DFT results

compound  space group  system  functional  remark  result
Ta  Im-3m  free-standing wire, 0.46 nm across and running along [100],, temperature 300 K, axial current flow, 3 atoms in the 1D unit cell  PBEsol + non-self-consistent spin-orbit coupling on rescaled r²SCAN geometries  not checked against measurements; functionals differ widely on its moments; very sensitive to the Fermi level  G_ball 2.26 G₀; specific ballistic conductance G_b/A 1.08 ×10¹⁵ S/m²; ratio of ballistic conductance per cross-sectional area to that of the bulk 0.581; CRTA conductivity divided by the bulk value at identical τ 0.410
NiAl  Pm-3m  free-standing wire, 0.94 nm across and running along [110],, wire stoichiometry Al12Ni12, 24 atoms in the 1D unit cell, temperature 300 K, axial current flow  PBEsol on rescaled r²SCAN geometries  not checked against measurements  ballistic conductance for a Fermi level shift of -0.2 eV 7.40 G₀; ballistic conductance for a Fermi level shift of -0.1 eV 7.30 G₀; ballistic conductance for a Fermi level shift of +0.1 eV 9.54 G₀; ballistic conductance for a Fermi level shift of +0.2 eV 8.68 G₀
Mo2N  I41/amd  free-standing 0.57 nm diameter [100] nanowire, 9 atoms per repeat, as Mo6N3, 300 K, current along the wire  PBEsol on rescaled r²SCAN geometries  not checked against measurements; partly reconstructed from the ideal cut  ballistic conductance for a Fermi level shift of -0.2 eV 1.47 G₀; ballistic conductance for a Fermi level shift of -0.1 eV 1.04 G₀; ballistic conductance for a Fermi level shift of +0.1 eV 0.729 G₀; ballistic conductance for a Fermi level shift of +0.2 eV 1.44 G₀
CoSi2  Fm-3m  free-standing wire, 0.42 nm across and running along [100],, wire stoichiometry Co2Si4, 6 atoms in the 1D unit cell, temperature 300 K, axial current flow  r²SCAN  not checked against measurements; magnetic here, unlike the bulk, perhaps spuriously  G_ball 1.49 G₀; specific ballistic conductance G_b/A 0.817 ×10¹⁵ S/m²; ratio of ballistic conductance per cross-sectional area to that of the bulk 1.03; CRTA conductivity divided by the bulk value at identical τ 1.15; percentage of ballistic conductance carried by majority-spin electrons 100 %
MoP  P-6m2  free-standing 0.48 nm diameter [2-1-10] nanowire, 4 atoms per repeat, as Mo2P2, 300 K, current along the wire  PBEsol on rescaled r²SCAN geometries  not checked against measurements  G_ball 2.09 G₀; specific ballistic conductance G_b/A 0.920 ×10¹⁵ S/m²; ratio of ballistic conductance per cross-sectional area to that of the bulk 1.46; CRTA conductivity divided by the bulk value at identical τ 0.584
Ni2Si  Pnma  free-standing wire, 0.48 nm across and running along [001],, wire stoichiometry Ni8Si4, 12 atoms in the 1D unit cell, temperature 300 K, axial current flow  r²SCAN  not checked against measurements; magnetic here, unlike the bulk, perhaps spuriously; functionals differ widely on its moments; its moments gain little, and may vanish with more k-points  ballistic conductance for a Fermi level shift of -0.2 eV 2.96 G₀; ballistic conductance for a Fermi level shift of -0.1 eV 2.23 G₀; ballistic conductance for a Fermi level shift of +0.1 eV 1.90 G₀; ballistic conductance for a Fermi level shift of +0.2 eV 1.81 G₀
CoAl  Pm-3m  free-standing wire, 0.96 nm across and running along [100],, wire stoichiometry Al9Co9, 18 atoms in the 1D unit cell, temperature 300 K, axial current flow  GGA-PBEsol  not checked against measurements  ballistic conductance for a Fermi level shift of -0.2 eV 8.20 G₀; ballistic conductance for a Fermi level shift of -0.1 eV 7.52 G₀; ballistic conductance for a Fermi level shift of +0.1 eV 6.67 G₀; ballistic conductance for a Fermi level shift of +0.2 eV 6.61 G₀
Co  P63/mmc  free-standing wire, 0.85 nm across and running along [0001],, temperature 300 K, axial current flow, 22 atoms in the 1D unit cell  RPBE on rescaled PBEsol geometries  not checked against measurements  G_ball 7.02 G₀; specific ballistic conductance G_b/A 0.903 ×10¹⁵ S/m²; ratio of ballistic conductance per cross-sectional area to that of the bulk 0.676; CRTA conductivity divided by the bulk value at identical τ 0.648; percentage of ballistic conductance carried by majority-spin electrons 44 %
NbAs  I41md  free-standing wire, 0.96 nm across and running along [110],, wire stoichiometry Nb10As10, 20 atoms in the 1D unit cell, temperature 300 K, axial current flow  RPBE on rescaled r²SCAN geometries  not checked against measurements; partly reconstructed from the ideal cut  G_ball 3.38 G₀; specific ballistic conductance G_b/A 0.357 ×10¹⁵ S/m²; ratio of ballistic conductance per cross-sectional area to that of the bulk 5.93; CRTA conductivity divided by the bulk value at identical τ 4.55
Ag  Fm-3m  free-standing wire, 1.31 nm across and running along [100],, temperature 300 K, axial current flow, 32 atoms in the 1D unit cell  PBEsol on rescaled r²SCAN geometries  not checked against measurements  G_ball 13.7 G₀; specific ballistic conductance G_b/A 0.806 ×10¹⁵ S/m²; ratio of ballistic conductance per cross-sectional area to that of the bulk 0.926; CRTA conductivity divided by the bulk value at identical τ 0.662
Pt  Fm-3m  free-standing wire, 0.93 nm across and running along [111],, temperature 300 K, axial current flow, 31 atoms in the 1D unit cell  r²SCAN on rescaled PBEsol geometries  not checked against measurements  G_ball 9.13 G₀; specific ballistic conductance G_b/A 1.02 ×10¹⁵ S/m²; ratio of ballistic conductance per cross-sectional area to that of the bulk 0.507; CRTA conductivity divided by the bulk value at identical τ 0.185
WC  P-6m2  free-standing wire, 0.83 nm across and running along [10-10],, wire stoichiometry W13C13, 26 atoms in the 1D unit cell, temperature 300 K, axial current flow  r²SCAN  not checked against measurements; magnetic here, unlike the bulk, perhaps spuriously; another spin state competes; the k-mesh may miscount a channel  G_ball 2.27 G₀; specific ballistic conductance G_b/A 0.327 ×10¹⁵ S/m²; ratio of ballistic conductance per cross-sectional area to that of the bulk 1.24; CRTA conductivity divided by the bulk value at identical τ 0.594; percentage of ballistic conductance carried by majority-spin electrons 51 %